formula & space group & functional & remark & result \\
\hline
rubidium scandium sulfide RbSc$_4$S$_6$ & P2$_1$/m & r2SCAN & - & ΔE vs. competing phases 19 meV atom⁻¹; Fermi-level density of states 0.29 per eV per atom \\
Mn-Pt compound MnPt$_4$ & Cmmm & r2SCAN & - & ΔE vs. competing phases -3 meV atom⁻¹; Fermi-level density of states 0.72 per eV per atom \\
Ta2OsAu & P4/nmm & r2SCAN & - & ΔE vs. competing phases 58 meV atom⁻¹; Fermi-level density of states 0.65 per eV per atom \\
monocalcium aluminate & P2$_1$/m & HSE06 & - & ΔE vs. competing phases 4 meV atom⁻¹ \\
bismuth oxide & C2/m & r2SCAN+D4 & with spin-orbit coupling & ΔE vs. competing phases 42 meV atom⁻¹ \\
platinum molybdenum oxide PtMoO$_4$ & I$\bar{4}$ & r2SCAN+U & with spin-orbit coupling & ΔE vs. competing phases 94 meV atom⁻¹ \\
silver aluminum oxide Ag$_3$Al$_2$O$_4$ & P$\bar{3}$m1 & r2SCAN & - & ΔE vs. competing phases 15 meV atom⁻¹; Fermi-level density of states 0.13 per eV per atom \\
scandium mercury boride Sc$_2$HgB$_3$ & P$\bar{3}$m1 & r2SCAN & - & ΔE vs. competing phases 35 meV atom⁻¹; Fermi-level density of states 0.45 per eV per atom \\
magnesium iron vanadium oxide MgFe$_5$V$_6$O$_{24}$ & P1 & r2SCAN+U & - & ΔE vs. competing phases 30 meV atom⁻¹ \\
Ag3As2O7 & Pnma & r2SCAN & - & ΔE vs. competing phases 33 meV atom⁻¹; Fermi-level density of states 0.32 per eV per atom \\
NaHf3Zr6Al6C12Bi2 & R-3m & r2SCAN & - & ΔE vs. competing phases 29 meV atom⁻¹ \\
calcium cadmium oxide Ca$_3$Cd$_2$O$_5$ & Immm & r2SCAN+rVV10 & - & ΔE vs. competing phases 0 meV atom⁻¹ \\
rubidium mercury hydride Rb$_2$HgH$_4$ & P2$_1$/m & r2SCAN & - & ΔE vs. competing phases 27 meV atom⁻¹ \\
ordered Ba$_{0.8}$Ca$_{0.2}$O & R$\bar{3}$m & r2SCAN+rVV10 & - & ΔE vs. competing phases 46 meV atom⁻¹ \\
Mo$_2$Au$_2$CO$_2$ & R$\bar{3}$m & r2SCAN & - & ΔE vs. competing phases 59 meV atom⁻¹ \\
aluminum hafnium nitride Al$_{12}$Hf$_{35}$N$_{25}$ & C2/m & r2SCAN & - & ΔE vs. competing phases 31 meV atom⁻¹; Fermi-level density of states 0.25 per eV per atom \\
Ti$_3$CN & P3$_1$12 & r2SCAN & - & ΔE vs. competing phases 39 meV atom⁻¹; Fermi-level density of states 0.49 per eV per atom \\
SrBi12Sc10ZrO36 & P1 & r2SCAN & with spin-orbit coupling & ΔE vs. competing phases 41 meV atom⁻¹ \\
cadmium aluminum chromium telluride Cd$_2$Al$_4$Cr$_3$Te$_{12}$ & C2/m & r2SCAN+rVV10 & - & ΔE vs. competing phases 19 meV atom⁻¹; Fermi-level density of states 0.34 per eV per atom \\
gold titanium tungsten oxide Au$_2$TiWO$_6$ & C2 & r2SCAN+U & with spin-orbit coupling & ΔE vs. competing phases 132 meV atom⁻¹ \\
Zr-Pd-Cu-Pb compound Zr$_{13}$Pd$_{11}$Cu$_2$Pb$_{13}$ & R3 & r2SCAN & - & ΔE vs. competing phases 25 meV atom⁻¹; Fermi-level density of states 0.20 per eV per atom \\
BaNb2O3 & I4/mmm & r2SCAN & - & ΔE vs. competing phases 79 meV atom⁻¹; Fermi-level density of states 0.35 per eV per atom \\
ordered Mg$_{0.8}$Zn$_{0.2}$O & C2/m & r2SCAN & - & ΔE vs. competing phases 18 meV atom⁻¹ \\
calcium copper niobium oxide Ca$_2$CuNbO$_6$ & P2$_1$/c & r2SCAN & - & ΔE vs. competing phases 57 meV atom⁻¹ \\
MgZnAl$_4$As$_4$Te$_2$ & Pmc2$_1$ & r2SCAN & - & ΔE vs. competing phases 61 meV atom⁻¹ \\
HgCd$_3$TeSe$_3$ & R3m & r2SCAN+rVV10 & with spin-orbit coupling & ΔE vs. competing phases 42 meV atom⁻¹ \\
mercury molybdenum iodide Hg$_2$Mo$_3$I$_8$ & P$\bar{1}$ & r2SCAN+rVV10 & - & ΔE vs. competing phases 7 meV atom⁻¹ \\
titanium germanide Ti$_4$Ge$_3$ & I$\bar{4}$3d & r2SCAN & - & ΔE vs. competing phases 72 meV atom⁻¹; Fermi-level density of states 0.83 per eV per atom \\
CuMg$_{30}$InV$_{16}$O$_{72}$ & P3 & r2SCAN & - & ΔE vs. competing phases 81 meV atom⁻¹; cohesive energy 5.53 eV per atom \\
VO$_2$F·H$_2$O & Pc & r2SCAN+rVV10 & - & ΔE vs. competing phases 5 meV atom⁻¹ \\
Li-Pr-Ni compound LiPr$_2$Ni$_2$ & P4/mbm & r2SCAN & - & ΔE vs. competing phases 43 meV atom⁻¹; Fermi-level density of states 0.74 per eV per atom \\
mercury zinc telluride Hg$_8$ZnTe$_9$ & C2 & r2SCAN+rVV10 & with spin-orbit coupling & ΔE vs. competing phases 38 meV atom⁻¹ \\